Q: What does DD-PBE0 give for H_i defect in amorphous In-Ga-Zn oxide, cation ratio In:Ga:Zn = 1:3:2 (Δμ = 0 relative to ½H2, E_F = CBM, sample 8 with 168 atoms) (remark: a learned potential made the glass; not checked against measurements; includes a lasting rearrangement of the glass)?
A: The lowest formation energy over all sites for a hydroxyl next to two trapped electrons at charge -1 is -1.11 eV.

Q: What does r2SCAN ΔSCF on r2SCAN+rVV10 geometries give for a surface Si atom (bonded to 4 Ni and Si, and to O of the adsorbate; 0.1 Å above the adsorbate-free surface's top heavy atom) beside intact adsorbed O2 on clean NiSi(010) (Pnma setting, b the shortest axis) (coverage = 0.89/nm2) (remark: its lab check passed, but had no case like this; the thin slab distorts; the surface is metastable, as it has a lower form; at best metastable, as a reacted form is lower)?
A: The Si 2p3/2 XPS peak position on a Fermi-referenced binding-energy scale calibrated with one measured line is 99.68 eV, the Si 2p3/2 BE shift from the substrate signal is 0.12 eV, the initial-state contribution to the Si 2p3/2 core-level shift relative to the substrate peak is -0.07 eV and the Si 2p3/2 core-level shift from the substrate line (final-state part only) is 0.19 eV.

Q: What does RPBE + transition-state theory with r2SCAN vibrations give for yttrium monosilicide [Cmcm, orthorhombic] (Si excess of 0.2 at.%) (remark: the same calculation in r2SCAN missed its lab check on diffusion in compounds; a lower path may exist)?
A: The diffusion activation energy Q in the b direction at 300 °C for net transport of entire formula units (not tracer diffusion) is 2.88 eV, the common logarithm of the b-axis net-transport diffusivity (not the tracer value) of whole formula units in cm²/s at 100 °C is -40.7, the common logarithm of the b-axis net-transport diffusivity (not the tracer value) of whole formula units in cm²/s at 300 °C is -27.0 and the common logarithm of the b-axis net-transport diffusivity (not the tracer value) of whole formula units in cm²/s at 400 °C is -23.3.

Q: What does harmonic transition-state theory on RPBE//rev-vdW-DF2 give for the elementary step Mo(CO)6* → Mo(CO)5* + CO* over the Si termination of hexagonal MoSi2(10-11) (remark: the reactant is unbound in this method, so this means little)?
A: The log10(k_f/s⁻¹) at 200 °C is -2.9, the log10(k_f/s⁻¹) at 300 °C is -0.4 and the log10(k_f/s⁻¹) at 400 °C is 1.4.